[HSE06] Sc4ZnC2Bi (space group P-6m2, #187), lutetium replacing scandium (site 2 of 2), 1 in 16: mean density of states in a window of roughly ±0.4 eV centred on EF = 0.406 states/eV per atom
[optB86b-vdW] CsCl-type NiAl, magnesium replacing aluminum, 1 in 16: mean density of states in a window of roughly ±0.4 eV centred on EF = 0.444 states/eV per atom
[r²SCAN] Ti3AuN (space group Cmcm, #63), phosphorus replacing nitrogen, 1 in 6: mean density of states in a window of roughly ±0.4 eV centred on EF = 0.710 states/eV per atom
[PBEsol] YC2 (space group C2/m, #12), boron replacing carbon (next to 1 C), 1 in 16: mean density of states in a window of roughly ±0.4 eV centred on EF = 0.211 states/eV per atom
[vdW-DF] CaCu2P2 (space group P4/nmm): mean density of states in a window of roughly ±0.4 eV centred on EF = 0.307 states/eV per atom
[r²SCAN] TiV2MoN4 (space group P3m1), Ta substituting for Mo, 1 in 4: mean density of states in a window of roughly ±0.4 eV centred on EF = 0.422 states/eV per atom
[r²SCAN] ordered Hf2.5Zr0.5O (space group C2, #5): mean density of states in a window of roughly ±0.4 eV centred on EF = 0.411 states/eV per atom, enthalpy of mixing ΔH_mix from the R-3c end members Zr3O and Hf3O = 1.265 meV atom⁻¹
[PBEsol] Zr4GaGe7 (space group C2, #5): mean density of states in a window of roughly ±0.4 eV centred on EF = 0.236 states/eV per atom
[optPBE-vdW] full-Heusler TiNi2Sn, hafnium replacing titanium, 1 in 8: mean density of states in a window of roughly ±0.4 eV centred on EF = 0.676 states/eV per atom
[SOGGA] In3Te4 (space group R-3m), Sc substituting for In (site 1 of 2), 16.7% Sc: mean density of states in a window of roughly ±0.4 eV centred on EF = 0.337 states/eV per atom
[r2SCAN+SOC] Sc6PtSe2 (space group P-62m, #189), neutral scandium vacancy (11-fold site), 27-atom cell: mean density of states in a window of roughly ±0.4 eV centred on EF = 0.938 states/eV per atom
[LAK] YIr2Si2 (space group Cmme, #67): mean density of states in a window of roughly ±0.4 eV centred on EF = 0.435 states/eV per atom
[LDA] Zr4BTe4 (space group C2/m, #12): mean density of states in a window of roughly ±0.4 eV centred on EF = 0.378 states/eV per atom
[HSE06] ordered ZrIn0.5Al0.5 (space group P4/mmm, #123), silicon replacing aluminum, 1 in 8: mean density of states in a window of roughly ±0.4 eV centred on EF = 0.506 states/eV per atom
[rMS-RPBEl] LaGa6 (space group P4/nbm): mean density of states in a window of roughly ±0.4 eV centred on EF = 0.250 states/eV per atom
[r²SCAN] rock salt CdTe (space group Fm-3m, #225): mean density of states in a window of roughly ±0.4 eV centred on EF = 0.460 states/eV per atom, isotropic shear modulus μ (Hill approximation) = 22.49 GPa, Hill-averaged Young's modulus = 59.24 GPa, second-order elastic constant C11 = 91.45 GPa, second-order elastic constant C12 = 35.17 GPa, second-order elastic constant C44 = 19.36 GPa [lab value: CdTe (F-43m): shear modulus 14.2 GPa, Young's modulus 36.5 GPa]
[r2SCAN+SOC] Al8C3N4 (space group R-3m), Ag substituting for Al (next to 3 C), 1 in 24: mean density of states in a window of roughly ±0.4 eV centred on EF = 0.110 states/eV per atom
[PBEsol] Si8CGe7 (space group Pmm2, #25): mean density of states in a window of roughly ±0.4 eV centred on EF = 0.094 states/eV per atom
[HSE12] Fe5NiB6 (space group Amm2, #38): mean density of states in a window of roughly ±0.4 eV centred on EF = 0.205 states/eV per atom, spin polarization near EF = -28.71 %, maximum atom-resolved spin moment = 2.609 μ_B
[HISS] Y8GeAs3Te3 (space group R-3m, #166), neutral interstitial carbon atom, 30-atom cell: mean density of states in a window of roughly ±0.4 eV centred on EF = 0.249 states/eV per atom
[HSE12s] Sc3ZnO (space group Pm-3m, #221): mean density of states in a window of roughly ±0.4 eV centred on EF = 0.382 states/eV per atom
[TM] FeCo2Al8 (space group Immm, #71) (remark: not the ground state): mean density of states in a window of roughly ±0.4 eV centred on EF = 0.276 states/eV per atom, spin polarization near EF = 9.49 %, maximum atom-resolved spin moment = 0.999 μ_B
[r²SCAN] Fe6AlGe (space group P-6m2, #187), neutral iron vacancy (site 2 of 2), 24-atom cell: mean density of states in a window of roughly ±0.4 eV centred on EF = 0.583 states/eV per atom, spin polarization near EF = -40.44 %, total spin magnetic moment of the cell = 43.26 μ_B, maximum atom-resolved spin moment = 2.742 μ_B
[HISS] ScZnGaAl (space group Pmmm, #47), neutral scandium vacancy, 32-atom cell: mean density of states in a window of roughly ±0.4 eV centred on EF = 0.282 states/eV per atom